Q: What does HSE give for O-vacancy defect near the interface of an amorphous Al2O3 film on amorphous InGaZn4O7 (1.0 Å into the amorphous InGaZn4O7 from interface 1, at a site bonded to 1 Al + 2 Ga + 1 Zn) (remark: one site in one model; a metastable level; the glass itself may hold the carrier; not converged with the cell's size; this method missed its lab check; includes rebonding)?
A: The vertical transition level relative to the a-InGaZn4O7 valence band maximum, q = 0 → +1 is 0.24 eV, the structural relaxation energy after vertical charging, q = 0 to q = +1 is 1.63 eV and the ΔQ (+1/0) is 30.5 amu^½ Å.

Task: estimate the HSE result for Zn_Hf near the a-HfO2/a-InGaZn4O7 interface (1.0 Å into the amorphous HfO2 from interface 1, at a site bonded to 5 O) (remark: one site in one model; a metastable level; this method missed its lab check; includes rebonding).
Answer: vertical transition level relative to the a-InGaZn4O7 valence band maximum, q = +1 → 0 2.99 eV, structural relaxation energy after vertical charging, q = +1 to q = 0 1.79 eV and ΔQ (+1/0) 15.9 amu^½ Å